Calculated properties

When a Cl atom (bonded to Hf; Cl-Hf 2.33 Å) of intact adsorbed HfCl4 on adsorbate-free 4H-SiC(11-20) surface (areal coverage of 0.93 per square nanometer) is calculated with r²SCAN ΔSCF on r²SCAN+rVV10 geometries (remark: its lab check passed, but had no case like this), the core-level Cl 2p3/2 binding energy (from the vacuum level of the adsorbate-free surface, calibrated to one measured line) is 204.52 eV. We ran r²SCAN ΔSCF on Re on Ga's site in wurtzite GaN [P63mc] (charge +4, atom: Ga with 4 N at 1.90 to 2.14 Å, 3.3 Å from the defect) (remark: such values missed their lab check, which had only other elements) and found that its core-level Ga 2p binding-energy shift (relative to the perfect crystal) is 1.79 eV, its initial-state part of the Ga 2p shift (relative to the perfect crystal) is 1.85 eV and its final-state (screening) part of the Ga 2p shift (relative to the perfect crystal) is -0.06 eV. We ran ωB97M-V//ωB97X-D3(BJ) on the product complex of the gas-phase ligand exchange InF3 + SiCl4 → InClF2 + SiCl3F (singlet) (remark: not checked against measurements) and found that its enthalpy at 298 K relative to the separated reactants is -150.6 kJ/mol. We ran CCSD(T)//ωB97X-D3(BJ) on the gas-phase reaction IrCl3 + H2O2 → Ir(OOH)Cl2 + HCl (remark: the same calculation in ωB97M-V missed its lab check on transition metals' reaction enthalpies; a large T1 diagnostic; a ground state's spin is unsure; strong spin-orbit coupling is left out) and found that its reaction enthalpy at 298 K is 6.1 kJ/mol. We ran ωB97M-V/C-PCM//B3LYP-D4 on hydrolysis of Si-O in the SiF2-O linkage of the SiF2O(SiH2O)2 ring (cluster model of strained SiO2) by water with H3PO4 assisting, in aqueous solution (3 additional explicit water molecules, 1 M etchant, associative mechanism) (remark: this method missed its lab check) and found that its Gibbs energy of the second intermediate relative to the separated reactants (adduct, 25 °C) is 35.7 kJ/mol and its Gibbs energy of the third transition state relative to the separated reactants (Si-O breaks and H transfer, 25 °C) is 35.9 kJ/mol. When a surface Ti atom (bonded to 5 N, and to Cl of the adsorbate; level with the adsorbate-free surface's top heavy atom; one of 3 alike) beside intact adsorbed GaCl3 on bare TiN(100) (coverage 0.86 per nm²) is calculated with r²SCAN ΔSCF on r²SCAN+rVV10 geometries (remark: its lab check passed, but had no case like this; partly dissociated, with a bond stretched by over 18%; at best metastable, as a reacted form is lower), the core-level Ti 2p3/2 binding-energy shift (relative to the substrate's own line) is 0.29 eV, the initial-state part of the Ti 2p3/2 shift (relative to the substrate's own line) is 0.39 eV and the final-state (screening) part of the Ti 2p3/2 shift (relative to the substrate's own line) is -0.10 eV. We ran HSE06 on a Ga vacancy near the interface of Al2SiO5 on GaN(0001) (0.8 Å into the GaN from interface 1, the Ga face, (0001), of GaN against Al2SiO5, at a site bonded to 3 N + 1 O) (remark: one site in one model; this method missed its lab check) and found that its transition level above valence band of amorphous Al2SiO5 (-1/-2) is 2.66 eV, its transition level below conduction band of amorphous Al2SiO5 (-1/-2) is 3.06 eV, its transition level above valence band of GaN (-2/-3) is 2.58 eV, its transition level below conduction band of GaN (-2/-3) is 0.63 eV, its transition level above valence band of amorphous Al2SiO5 (-2/-3) is 3.36 eV and its transition level below conduction band of amorphous Al2SiO5 (-2/-3) is 2.35 eV. When the N–Ti complex (N_O–Ti_Zr) in monoclinic zirconium oxide [P2_1/c, No. 14] (charge +2, spin 1/2, on the O site with 3 Zr at a mean 2.09 Å, about C1 symmetry, nucleus: Zr with 7 O at 2.07 to 2.28 Å, 3.12 Å from the atom with the most spin) is calculated with HSE06 (remark: hardly checked against measurements for such a metal; the isotropic part is numerically unsure by about 3 MHz; the isotropic part lacks core polarization), the isotropic ⁹¹Zr hyperfine coupling a is -13.7 MHz. When loss of one H atom from adsorbed Mo(OH)Cl4 to the surface, forming MoOCl4* and H*, on Si-terminated Mo5Si3(110) is calculated with rev-vdW-DF2 (remark: this method missed its lab check), the activation barrier from the adsorbed reactant is 0.82 eV. We ran optB88-vdW//rev-vdW-DF2 on the dissociation of adsorbed SiHCl2 into adsorbed SiHCl and Cl on Rh(100) (remark: the same calculation in rev-vdW-DF2 missed its lab check; further bonds break past the saddle) and found that its activation barrier from the adsorbed reactant is 0.01 eV. When an O atom (neighbours In at 2.05 Å (which has 5 O), In at 2.11 Å (5 O), In at 2.12 Å (6 O)) in amorphous In-Ga-Zn-O (In:Ga:Zn = 10:1:1) (non-defective cell, melt-quench realization 7, spectrum broadened by 1 eV, photon energies calibrated using the experimental ZnO peak) is calculated with LAK with a full core hole on r²SCAN geometries (remark: such values missed their lab check; a learned potential made the glass), the onset of the O K-edge absorption (where the cross-section reaches 0.25 Mb) is 530.67 eV, the centroid of the O K-edge absorption (over 528 to 548 eV) is 538.22 eV, the peak energy of the O K-edge absorption (1st of 4 peaks) is 533.8 eV, the peak energy of the O K-edge absorption (2nd of 4 peaks) is 537.2 eV, the peak energy of the O K-edge absorption (3rd of 4 peaks) is 539.3 eV and the peak energy of the O K-edge absorption (4th of 4 peaks) is 543.4 eV. We ran GGA-PBEsol on the band of the umbrella of CH3 bonded to N (6 modes per cell) at the reacting site before the step O-Mo(NMe2)3* → O-MoH(NMe2)2* + MeN=CH2 (earlier: Mo(NMe2)4 binds at O-H and loses NMe2 as HNMe2) on α-cristobalite SiO2(101) with a single-silanol density of 4.9 nm⁻² (cell area 1.6 nm²) (remark: not checked against measurements) and found that its infrared intensity (per cell, field normal to the surface) is 2.0 km/mol. We ran r²SCAN+rVV10 on a lone Ga ad-atom on Ni(100) (remark: this method missed its lab check on metal adatoms) and found that its adsorption energy from the free atom (negative if bound) is -4.134 eV. We ran RPBE//rev-vdW-DF2 on the SiH3CH3* → SiH2CH3* + H* step on Si-terminated TaSi2(10-12) at a CH3O precoverage of 7.9 nm⁻² (surface cell area 1.53 nm²) (remark: the surface itself rearranges; the layer rearranges into a lower form than its reference; an adsorbed state may be short-lived; it may split as it lands; the layer has a lower arrangement that the search missed; counts from the reactant's rearranged layer; the top may be too high, as its layer is in a higher form than the reactant's; the search may have missed a lower arrangement of the layer; may include a further rebuilding of the surface; the barrier may be far too high, as the top wasn't joined to the reactant; no saddle, as the path falls straight to the products; the reactant is unbound in this method, so this means little) and found that its energy of the proposed path's top above the adsorbed reactant is 1.53 eV. When the gas-phase abstraction Ni(Me-amd)2 + CH3 → Ni(CH3NC(CH2)NCH3)(Me-amd) + CH4 (Me-amd: N,N'-dimethylacetamidinate) is calculated with ωB97X-D3(BJ), the activation entropy at 298 K and 1 bar (from separated reactants, doublet path) is -139.0 J/(mol K) and the zero-point contribution to the activation enthalpy (from separated reactants, doublet path) is -2.0 kJ/mol. When a Zn atom (bonded to 4 O; 3.75 Å from the defect) at interstitial H (charge +1; as a hydroxyl; nearest metals Ga at 2.4 Å, Ga at 2.6 Å, Ga at 2.8 Å, In at 3.1 Å and Zn at 3.1 Å) in amorphous In-Ga-Zn-O (In:Ga:Zn = 2:1:1) is calculated with LAK on r²SCAN geometries (remark: such values missed their lab check; a learned potential made the glass), the quadrupole coupling C_Q of ⁶⁷Zn is 29.8 MHz. When cobalt disilicide (CoSi2) [Fm-3m, No. 225] (fluorite structure, P = −2 GPa, (001)[110] shear, remaining stress components relaxed, shear stress and strain measured from the hydrostatically stretched reference) is calculated with r²SCAN (remark: the structure may change to another form before the highest stress; past the first instability in r2SCAN), the strain normal to the plane (at 31.5% shear strain) is -0.1 %, the strain normal to the plane (at 35% shear strain) is 0.7 %, the strain normal to the plane (at 38.5% shear strain) is 1.9 %, the strain normal to the plane (at 40.2% shear strain) is 3.0 % and the strain normal to the plane (at 42% shear strain) is 19.2 %. We ran HSE06 on r²SCAN geometries on an O atom (neighbours Ga at 1.84 Å (which has 4 O), Zn at 1.87 Å (4 O), Ga at 1.95 Å (3 O); 3.39 Å from the defect) at an O vacancy holding one H (charge -1; as H on metal; the missing O was bonded to 1 Ga and 3 Zn; nearest metals Zn at 1.9 Å, Zn at 2.0 Å, Ga at 2.1 Å, Zn at 2.7 Å and Ga at 2.8 Å) in amorphous In-Ga-Zn-O (In:Ga:Zn = 1:3:6) (remark: such values missed their lab check; a learned potential made the glass; metals trap two of the electrons, and in HSE06 such forms are almost never as stable as charge +1) and found that its quadrupole coupling C_Q of ¹⁷O is 4.99 MHz and its field-gradient asymmetry η is 0.40. When V_O near the SiO2/polar-face 4H-SiC interface (model 3) (0.6 Å into the amorphous SiO2 from interface 2, the C face, (000-1), of 4H-SiC against SiO2, total charge +1, reaction: among the atoms of Si-H-C, a step that breaks C-H and Si-H and forms C-Si and O-H) is calculated with r²SCAN (remark: one path at one site in one model; the reactants have a lower arrangement; the products have a lower arrangement; not checked against measurements), the reaction energy (final less initial state) is -0.37 eV. When the gas-phase reaction ReF6 + HI → ReF5I + HF is calculated with ωB97M-V//ωB97X-D3(BJ) (remark: this method missed its lab check on activation energies; strong spin-orbit coupling is left out), the activation enthalpy at 298 K (from separated reactants, doublet path) is 115.7 kJ/mol. When the reaction O-H* + SiI4 → O-SiI3* + HI (first ligand exchange) on hydroxylated α-Al2O3(0001), with 15.3 bridging OH per nm² (1.37 nm² cell) is calculated with r²SCAN+rVV10 (remark: not checked against measurements), the adsorption energy before reaction (negative if bound) is -0.62 eV, the reaction energy (from the separated reactants to the separated products) is -0.37 eV, the reaction energy (from the separated reactants to the separated products, at the best site found) is -0.61 eV, the reaction energy (from the separated reactants to the adsorbed products, before desorption) is -0.80 eV and the desorption energy of the gaseous product is 0.42 eV. We ran r²SCAN on diffusion of interstitial Ga in Ti2AlC [P6_3/mmc, No. 194] and found that its magnetic moment of Ga (at the transition state) is 0 μB, its relaxation volume (at the transition state) is 10.7 Å³, its shortest Ga-Al distance (at the transition state) is 2.32 Å and its shortest Ga-Ti distance (at the transition state) is 2.61 Å. When a single Bi adatom on clean TiC(100) is calculated with r²SCAN+rVV10, the distance to the nearest C atom (at its lowest site) is 2.46 Å, the height above the clean surface's outermost atom (at its lowest site) is 2.07 Å, the Bader charge (at its lowest site) is 0.26 e and the magnitude of its Hirshfeld spin moment (at its lowest site) is 0.00 μB. We ran PBEsol ΔSCF on HSE06 geometries on an Al atom (bonded to 3 O at 1.74 to 1.81 Å and 1 Al at 2.69 Å; 1.5 Å from the defect's centre; 0.9 Å into the amorphous Al2O3 from the interface) at an O vacancy (charge 0; 1.9 Å into the amorphous Al2O3 from the interface) in a stack of bixbyite In2O3(001) capped with amorphous Al2O3 (remark: atoms' shifts narrowly missed their lab check; one small model of the interface; the frozen core made Al's shifts 12% off in test molecules) and found that its core-level Al 2p binding-energy shift (relative to the same atom without the defect) is -0.72 eV, its initial-state part of the Al 2p shift (relative to the same atom without the defect) is 0.00 eV and its final-state (screening) part of the Al 2p shift (relative to the same atom without the defect) is -0.72 eV. When an H atom (neighbours Zn at 1.64 Å (which has 3 O), Zn at 1.73 Å (3 O); nearest O at 2.56 and 2.69 Å) at an O vacancy with one H 3.9 Å away (charge -1; as H on metal; the missing O was bonded to 1 In and 3 Zn; the metals nearest to the vacant site are In at 1.7 Å, Zn at 1.8 Å, In at 2.4 Å, In at 2.5 Å and Zn at 3.2 Å) in amorphous In-Zn mixed oxide with a molar In-to-Zn ratio of 1:2 is calculated with r²SCAN (remark: such values missed their lab check, which had only other elements; a learned potential made the glass; it may ionize in a larger cell; metals trap two of the electrons, and in HSE06 such forms are almost never as stable as charge +1; includes a lasting rearrangement of the glass; the sign means little, as η is near 1), the quadrupole coupling C_Q of ²H is 0.043 MHz and the field-gradient asymmetry η is 0.93. When *MoO2Cl2 → *MoO2Cl + *Cl on Mo(321) predosed with aluminum to 5.4 atoms nm⁻² (surface cell area 1.11 nm²) is calculated with harmonic transition-state theory on optB88-vdW//rev-vdW-DF2 (remark: the same calculation in rev-vdW-DF2 missed its lab check on clean surfaces' barriers; may be too fast, as any rise to the separated fragments isn't counted), the log10 of the reaction probability per collision from the gas (300 °C) is 0.0. We ran r²SCAN molecular dynamics on one impact of a neutral 50 eV Ar atom on bare (0001) face of Ru (perpendicular impact, aimed 0.77 Å laterally from a surface Ru atom at the very top and 1.30 Å from a deeper Ru atom 2.0 Å beneath the top, 0 K slab) (remark: one trajectory, not a mean) and found that its kinetic energy of the atoms that stay (at the run's end, after 583 fs) is 5.19 eV, its gain in potential energy (at the run's end, after 583 fs) is 10.77 eV and its energy carried off by the damping that stands for the surrounding solid (at the run's end, after 583 fs) is 17.00 eV. We ran HSE06+rVV10 on r²SCAN+rVV10 geometries on one Zr atom on free-standing monolayer 1H-MoSe2 with one Se vacancy in the upper face (remark: the same calculation in r2SCAN+rVV10 missed its lab check) and found that its binding energy (at its deepest site, against the free atom, positive if bound) is 7.22 eV and its energy relative to an adatom on the pristine sheet (at its deepest site) is -4.65 eV. We ran r²SCAN+rVV10 on CO on an a-Si3N4 slab with 4.3 F and 4.3 NH groups per nm² (not dissociated, surface concentration 0.86E14 cm-2) (remark: one small patch, and a learned potential made the glass; the surface is metastable, as it has a lower form; at best metastable, as a reacted form is lower in r2SCAN+rVV10) and found that its net Bader charge on the adsorbate is 0.00 e and its vacuum level shift on adsorption is -0.05 eV. When a Si dangling bond (backed by one Ge, one O and one Si) near the interface of HfO2/SiO2 on Si0.5Ge0.5(001) strained to Si (0.4 Å into the Si0.5Ge0.5 from interface 4, the lower (001) face of Si0.5Ge0.5 against SiO2, total charge 0, reaction: Si-H + H′2 → Si-H′ + HH′) is calculated with r²SCAN+rVV10 (remark: one path at one site in one model; the products have a lower arrangement; the same calculation in HSE06 missed its lab check), the energy of the final state relative to the neutral passivated site alone and H2 in the gas is 0.41 eV. When Pd on Nb's site in Nb2N [P-31m] is calculated with r²SCAN (remark: not checked against measurements), the solution energy (against bulk Pd and bulk Nb) is 2.34 eV. When polar Pca2₁ ZrO2 with cation-site Y and anion-site H fractions of 6.25% and 3.12% respectively (stress-free, Zr30Y2O62H2 SQS supercell, one configuration) is calculated with HSE06 (remark: not checked against measurements), the Hill bulk modulus is 203 GPa and the Hill shear modulus is 103 GPa.